First-principles data

romarchite (SnO), fluorine incorporated on the oxygen sublattice (F_O) by DD-RSH-CAM + a hydrogenic model with r²SCAN's band mass (remark: an unsure finite-size correction; the host's gap may be too wide; this method missed its lab check) -> transition level ε(+/0) measured from the VBM 0.49 eV, transition level ε(+/0) measured down from the CBM 0.01 eV
180° domain wall on the (10-10) plane in wurtzite MgTe, IDB* running along the zigzag direction by r²SCAN+rVV10 -> avg. Mg bond length, mid-domain 2.790 Å, Mg mean bond length (domain wall) 2.787 Å, mean magnesium bond length at the transition state of the moving domain wall 2.771 Å
amorphous In-Ga-Zn-O (In:Ga:Zn = 2:2:1), Ga atom (bonded to 4 O at 1.81 to 1.88 Å), pristine, quenched model 1 by r²SCAN with semicore states (remark: such values missed their lab check; a learned potential made the glass; the sign means little, as η is near 1) -> ⁷¹Ga C_Q 9.3 MHz
3L-WS2 in the AbA-BcB-AbA configuration, sites labeled bottom to top, uppercase for anions, carriers induced equally by top and bottom gates, Fermi-Dirac occupations at 300 K, frozen geometry by rev-vdW-DF2 with spin-orbit coupling (remark: not checked against measurements) -> carrier fraction in layer 1 (counted from the bottom) at 1×10¹³ cm⁻² electron doping 0.33, carrier fraction in layer 2 (counted from the bottom) at 1×10¹³ cm⁻² electron doping 0.35, carrier fraction in layer 3 (counted from the bottom) at 1×10¹³ cm⁻² electron doping 0.33, carrier fraction in layer 1 (counted from the bottom) at 3×10¹³ cm⁻² electron doping 0.35, carrier fraction in layer 2 (counted from the bottom) at 3×10¹³ cm⁻² electron doping 0.30, carrier fraction in layer 3 (counted from the bottom) at 3×10¹³ cm⁻² electron doping 0.35
amorphous InGaZnO4 of low density (5.24 g/cm³), O atom (bonded to 4 In; 3.50 Å from the defect) at interstitial H (charge +1; as a hydroxyl; nearest metals Ga at 2.4 Å, In at 2.6 Å, Zn at 3.2 Å, Zn at 3.4 Å and Ga at 3.8 Å) by HSE06 on r²SCAN geometries (remark: such values missed their lab check; a learned potential made the glass; the structure isn't a minimum in HSE06) -> nuclear quadrupole coupling constant C_Q of ¹⁷O 1.46 MHz
Ru substitutional at the Pt site of freestanding single-layer 1T-PtSe2 by hybrid DFT (HSE06) -> highest accessible stable charge state q 0.00 e, stable charge state, min. -1 e
inward hopping of O at the Ta (110) facet, O coverage 1.6 × 10¹⁴ cm⁻², on-surface → subsurface (to 2.15 Å depth), lowest-energy site for each by BEEF-vdW + harmonic transition-state theory on rescaled rev-vdW-DF2 geometries and vibrations -> log10 of the rate coefficient in 1/s at 200 °C -10.1, log10 of the rate coefficient in 1/s at 300 °C -6.1, log10 of the rate coefficient in 1/s at 400 °C -3.3
perovskite SrTiO3 with 1 Ga substituting for Ti and 1 H interstitial per 4 formula units, unstressed, most stable arrangement identified, Pm space group by DD-PBE0 on r²SCAN+rVV10 geometries (remark: not checked against measurements) -> theoretical VBM–CBM gap 3.54 eV
La/Ta co-substituted Pca2₁ HfO2 (La on 6.25% of cation sites, Ta on 6.25% of cation sites), (001)-oriented film at -2% biaxial strain, single Hf28La2Ta2O64 special quasirandom structure by DFT (r2SCAN) (remark: not checked against measurements) -> cell parameter a 5.168 Å, unit-cell edge b 4.968 Å, c-axis lattice parameter 5.165 Å
Si (Fd-3m), cleavage through a sheet of As on Si sites in the (100) plane, 1.69 As per nm² or 1 per 4 primitive cells of the plane, neutral cell, cut between atomic planes 1.36 Å apart, with As on the relaxed surface after cleaving by DFT (r2SCAN) (remark: may be a surface state) -> ionization potential (IP) of the highest occupied state for the As-decorated surface 5.20 eV
the gas-phase reaction Zr(SiH3)(NMe2)3 → Zr(SiH3)(NMe2)2 + NMe2 by a collision-limit estimate on ωB97M-V//PBE0-D3(BJ) (remark: not checked against measurements) -> log10 of the upper limit to the high-pressure-limit rate constant (s⁻¹) at 200 °C -22.5, log10 of the upper limit to the high-pressure-limit rate constant (s⁻¹) at 300 °C -15.0, log10 of the upper limit to the high-pressure-limit rate constant (s⁻¹) at 400 °C -9.7
isolated neutral H–Si atom pair, lowest potential curve found, separated-atom asymptote set to zero by scalar-relativistic ωB97M-V (remark: not checked against measurements) -> potential energy of interaction with the atoms 0.25 Å apart 233.6 eV, potential energy of interaction with the atoms 0.3 Å apart 163.3 eV, potential energy of interaction with the atoms 0.35 Å apart 120.4 eV, potential energy of interaction with the atoms 0.4 Å apart 92.09 eV, potential energy of interaction with the atoms 0.45 Å apart 71.99 eV, potential energy of interaction with the atoms 0.5 Å apart 56.62 eV
the reaction Ir(MeCp)(chd)(g) + 9/4 (CH3)3CNH2(g) → Ir(s) + 75/8 C2H4(g) + 9/4 HCN(g), chd: 1,3-cyclohexadiene by CCSD(T) with measured sublimation enthalpies -> 298 K reaction enthalpy 8.85 eV
cyclo[CCHCHCHCHCH] adsorbed on Mo(111) by rev-vdW-DF2 -> total net Bader charge summed over the adsorbate atoms -1.55 e, ΔΦ_ads at an area of 1.2 nm² per adsorbate -0.36 eV, highest harmonic vibrational frequency of the adsorbate 3071 cm^-1
amorphous In-Ga-Zn-O (In:Ga:Zn = 3:1:1), O atom (bonded to 1 In and 2 Ga; 3.53 Å from the defect) at interstitial H (charge -1; as a hydroxyl; nearest metals Zn at 2.3 Å, Zn at 2.5 Å, In at 2.5 Å, In at 2.8 Å and Ga at 3.0 Å) by LAK on r²SCAN geometries (remark: such values missed their lab check; a learned potential made the glass; metals trap two of the electrons, and in HSE06 such forms are almost never as stable as charge +1; includes a lasting rearrangement of the glass) -> nuclear quadrupole coupling constant C_Q of ¹⁷O 5.56 MHz
monoclinic HfO2, cobalt incorporated on the hafnium sublattice (Co_Hf), charge -1, spin 2, about C1 symmetry, nucleus: O with 1 Co at 1.93 Å and 2 Hf at 2.07 to 2.12 Å, 1.93 Å from the atom with the most spin by hybrid DFT (HSE06) -> ¹⁷O hyperfine coupling (Axx + Ayy + Azz)/3 -18.5 MHz, ¹⁷O axial hyperfine parameter b with A∥ = a + 2b 3.97 MHz, ¹⁷O quadrupolar coupling constant CQ -2.70 MHz, η_EFG 0.23, atomic spin population (Voronoi partitioning) 0.182 electrons, s-orbital spin population in the atom's PAW sphere 0.010 electrons